Computed values

[r²SCAN on r²SCAN+rVV10 geometries] a-SiCN:H (21 at.% H, Si₄₆N₃₂C₂₆H₂₈), reaction Si-H + HBr → Si-Br + H2 of one molecule with one Si-H bond, at one 1.49 Å bond picked for a low transition state, with the attacked Si bonded to H at 1.49, N at 1.81, C at 1.94 and C at 2.13 Å, and the leaving H to 1 Si (remark: barely checked against measurements; the glass is a bond-switching model; this glass's gap and easiest reactions may be those of defects; probably about 0.2 eV too low, to judge by coupled cluster on molecules; the highest of 2 saddles): saddle-point energy (isolated molecule + pristine glass taken as zero) = 0.45 eV, ETS − E(lowest state of the molecule beside the bond) = 0.61 eV
[r²SCAN+rVV10] Ga₂O₃ in the amorphous state, reaction Ga-O + NH3 → Ga-NH2 + H-O of one molecule with one Ga-O bond, for cleavage of one 1.79 Å bond chosen for its low transition- and final-state energies, with attack on Ga bound to 4 O and the leaving O bridging 2 Ga at 103° (remark: barely checked against measurements; a learned potential made the glass; other bonds change too; probably about 0.2 eV too low, to judge by coupled cluster on molecules; the search is unsure in glasses with a metal; the attacked bond doesn't fully break; includes a lasting rearrangement of the glass): saddle-point energy (isolated molecule + pristine glass taken as zero) = -0.32 eV
[rev-vdW-DF2 on r²SCAN+rVV10 geometries] silicon-rich hydrogenated amorphous silicon nitride (SiN:H) with 13% H (modelled as Si52N56H16), reaction Si-N + HCl → Si-Cl + H-N of one molecule with one Si-N bond, at one 1.76 Å bond picked for a low product, with the attacked Si bonded to 1 H, 2 N and 1 Si, and the leaving N to 3 Si at angles of 119° and 125° to the bond (remark: barely checked against measurements; the glass is a bond-switching model; probably about 0.2 eV too low, to judge by coupled cluster on molecules; the highest of 2 saddles; leaves out any barrier to the bond's final parting; a higher saddle may lie on the way): saddle-point energy (isolated molecule + pristine glass taken as zero) = 0.58 eV, ETS − E(lowest state of the molecule beside the bond) = 0.95 eV
[r²SCAN on r²SCAN+rVV10 geometries] amorphous SiOCN network in which 11% of the atoms are hydrogen (simulation cell Si₄₀O₄₀N₁₈C₁₀H₁₄), reaction Si-N + H2S → Si-SH + H-N of one molecule with one Si-N bond, reaction at one 1.75 Å bond selected for a low product state, where the attacked Si has 2 O and 2 N ligands and the departing N binds 3 Si at 125° and 126° to that bond (remark: barely checked against measurements; the glass is a bond-switching model; probably about 0.2 eV too low, to judge by coupled cluster on molecules): saddle-point energy (isolated molecule + pristine glass taken as zero) = 1.37 eV, ETS − E(lowest state of the molecule beside the bond) = 1.62 eV
[r²SCAN+rVV10] low-k organosilicate glass (SiCOH) with a 1:1 CH3:Si ratio (Si₂₂C₂₂O₃₃H₆₆ supercell), reaction Si-O + CH3OH → Si-OCH3 + H-O of one molecule with one Si-O bond, for one 1.64 Å Si–O bond selected for low transition-state energy, attacked Si coordinated by 3 O and 1 C, leaving O by 2 Si, Si–O–Si angle 127° (remark: barely checked against measurements; the glass is a bond-switching model; probably about 0.2 eV too low, to judge by coupled cluster on molecules): saddle-point energy (isolated molecule + pristine glass taken as zero) = 0.98 eV, ETS − E(lowest state of the molecule beside the bond) = 1.56 eV
[rev-vdW-DF2 on r²SCAN+rVV10 geometries] GeSe₂ in the amorphous state, reaction Ge-Se + HF → Ge-F + H-Se of one molecule with one Ge-Se bond, lowest obtained in a survey of bonds of the same type (remark: barely checked against measurements; a learned potential made the glass; probably about 0.2 eV too low, to judge by coupled cluster on molecules): saddle-point energy (isolated molecule + pristine glass taken as zero) = 0.33 eV
[RPBE//r²SCAN+rVV10] α-cristobalite SiO₂(101) surface with 4.9 single silanols/nm², etch step (*NH)SiF2(CH3) + HF(g) + NH3(g) → *NH2 + NH3(g) + SiF3(CH3)(g) (HF breaking the last Si-N back bond, with NH3 as the proton's relay), 1.63 nm² surface cell (remark: r2SCAN+rVV10 missed its lab check on barriers; a lower path may exist): saddle-point energy relative to the separated-reactant asymptote = -0.40 eV, reverse barrier from the adsorbed products = 0.22 eV
[rev-vdW-DF2 on r²SCAN+rVV10 geometries] borophosphosilicate glass with three B and two P to 14 Si (modelled as Si28B6P4O75), reaction B-O + HBr → B-Br + H-O of one molecule with one B-O bond, at one 1.35 Å bond picked as typical, with the attacked B bonded to 3 O, and the leaving O to 1 B and 1 Si at an angle of 142° to the bond (remark: barely checked against measurements; the glass is a bond-switching model; probably about 0.2 eV too low, to judge by coupled cluster on molecules; the highest of 2 saddles): saddle-point energy (isolated molecule + pristine glass taken as zero) = 1.54 eV, ETS − E(lowest state of the molecule beside the bond) = 1.54 eV